First-principles data

hydroxylated monoclinic HfO2(001), with 7.6 bridging OH per nm², C atom (in C7H12HfNO; bonded to H, 2 C and Hf; one of 5 alike) of the adsorbed product of the step O-Hf(C5H5)(NMe2)2* + H2O → O-Hf(C5H5)(NMe2)(OH)* + HNMe2 (earlier: HfCp(NMe2)3 binds at O-H and loses NMe2 as HNMe2), coverage 0.95 per nm² by r2SCAN+rVV10 (remark: the product may have lower forms) → bond length d(C-H) 1.08 Å, d(C–C) 1.41 Å, bond length d(C-Hf) 2.58 Å, height h above the top non-H atom of the adsorbate-free slab 2.4 Å
α-cristobalite SiO2(101) with 4.9 OCH3 per nm², C atom (in C3H9Si; bonded to 3 H and Si; one of 3 alike) of reacted SiMe3(NMe2) (split into C3H9Si (on O) and C3H9N (with CH3 from the slab, with no bond to the surface)), coverage 0.61 per nm² by r2SCAN+rVV10 (remark: other products may be lower) → bond length d(C-H) 1.09 Å, bond length d(C-Si) 1.86 Å, height h above the top non-H atom of the adsorbate-free slab 0.5 Å